Task: estimate the PET-OMAD-S (machine-learned potential) result for PbGe3 (space group I-42d, #122).
Answer: bulk elastic modulus 49 GPa

Q: What does DFT (r2SCAN) give for RuNbWV (space group F-43m, #216)?
A: The bulk elastic modulus is 255 GPa.